At the Meep, on r2SCAN+U with the gap of HSE06 level, orthorhombic magnesium chromate (MgCrO₄) [Cmcm, No. 63] shows a wire-grid extinction ratio (ER) at λ = 193 nm of 29.1 dB and a WGP transmittance at 193 nm of 30 %.
According to Meep, on r2SCAN, tetragonal Cd₁₁In [I4₁/amd, No. 141] has a wire-grid extinction ratio (ER) at λ = 193 nm of -4.2 dB and a WGP transmittance at 193 nm of 20 %.
According to Meep, on r2SCAN+U with the gap of HSE06, triclinic Fe₁₉Si₁₂O₄₈ [P-1, No. 2] has a wire-grid extinction ratio (ER) at λ = 193 nm of 11.4 dB and a WGP transmittance at 193 nm of 48 %.
At the Meep, on r2SCAN+D4 level, 1T-rhodium ditelluride [P-3m1, No. 164] shows a wire-grid extinction ratio (ER) at λ = 193 nm of 18.5 dB and a WGP transmittance at 193 nm of 27 %.
At the Meep, on r2SCAN+rVV10 with the gap of HSE06 level, cubic ordered In₀.₇₅Al₀.₂₅Sb [P-43m, No. 215] shows a wire-grid extinction ratio (ER) at λ = 193 nm of 11.1 dB and a WGP transmittance at 193 nm of 29 %.
At the Meep, on r2SCAN with the gap of HSE06 level, rock-salt strontium oxide shows a wire-grid extinction ratio (ER) at λ = 193 nm of 12.5 dB and a WGP transmittance at 193 nm of 49 %.
According to Meep, on r2SCAN+rVV10, ZnSn2Sb3 [P-4m2] has a wire-grid extinction ratio (ER) at λ = 193 nm of 5.3 dB and a WGP transmittance at 193 nm of 27 %.
According to Meep, on r2SCAN+U with the gap of HSE06, orthorhombic perovskite CaVO₃ has a wire-grid extinction ratio (ER) at λ = 193 nm of 30.5 dB and a WGP transmittance at 193 nm of 29 %.
According to Meep, on r2SCAN with the gap of HSE06, cubic BaSrSmSbO₆ [F-43m, No. 216] has a wire-grid extinction ratio (ER) at λ = 193 nm of 3.2 dB and a WGP transmittance at 193 nm of 75 %.
At the Meep, on r2SCAN level, rhombohedral Sc₂SiI₂ [R-3m, No. 166] (gap: own, wavelength: 193, period: 100, width: 30, height: 150) shows a wire-grid extinction ratio (ER) at λ = 193 nm of 20.8 dB and a WGP transmittance at 193 nm of 31 %.
According to Meep, on r2SCAN with the gap of HSE06, monoclinic Hf₃SnO₈ [P2, No. 3] has a wire-grid extinction ratio (ER) at λ = 193 nm of 6.9 dB and a WGP transmittance at 193 nm of 57 %.
According to Meep, on r2SCAN, Au4Cd10As [R3m] has a wire-grid extinction ratio (ER) at λ = 193 nm of 3.0 dB and a WGP transmittance at 193 nm of 16 %.